Simulation summary

NaTc2Br8 (P-1) by r²SCAN+rVV10 -> electron mass (at 14° from a) 2.7 m_e, electron mass (at 6° from [011]) 7.6 m_e
Zr2TaAu (Pmmm) by r²SCAN -> reflectance (450 nm) 52 %, reflectance (550 nm) 59 %, reflectance (633 nm) 61 %, reflectance (650 nm) 61 %
Co2 Ga1 Mg2 (P4/mbm) by r²SCAN -> magnetic moment 0.00 μB/atom
In9 Sc2 Y1 (P4/mmm) by r²SCAN -> shear modulus 25.8 GPa, Young's modulus 68.1 GPa, Poisson ratio 0.32, density 7.19 g/cm³, hydrostatic bulk modulus 62.8 GPa, universal anisotropy index 0.04
MnVTe4 (P2/m) by r²SCAN+rVV10 -> formation energy -0.43 eV/atom
In1 Ir5 Mg2 Si2 (P4/mbm) by r²SCAN -> interband ε2 (0.5 eV) 100, interband ε2 (0.75 eV) 47, interband ε2 (1 eV) 23, interband ε2 (1.25 eV) 20, interband ε2 (1.5 eV) 19, interband ε2 (2 eV) 14
PdTe2 (Cmc21) by r²SCAN+rVV10 -> states at the Fermi level per eV per atom of its element (Pd 4d) 0.30, states at the Fermi level per eV per atom of its element (Te 5s) 0.027, states at the Fermi level per eV per atom of its element (Te 5p) 0.47
Ba3AsCl3 (Pm-3m) by r²SCAN+rVV10 -> nearest neighbours (Ba–As) 3.21 Å, nearest neighbours (Ba–Cl) 3.21 Å
Ca2 Ni1 Rh3 Sb4 (P-4m2) by r²SCAN -> width of hyperbolic range 0.00 eV, mean interband ε2 from 800 to 2500 nm 32
WNi9Ga2 (P4/mmm) by r²SCAN -> bulk modulus 223 GPa
Br2 Cl4 Na1 Sb1 (P42/m) by r²SCAN+rVV10 -> field gradient Vzz (Cl) 23.9 ×10²¹ V/m², field gradient's asymmetry (Cl) 0.12, quadrupole coupling size (Cl) 47.1 MHz, highest NQR line (Cl) 23.6 MHz
PaCu4Si3 (P4/mmm) by r²SCAN -> colour CIELAB (L*) 80, colour CIELAB (a*) -2, colour CIELAB (b*) 8, colour CIELAB (C*) 9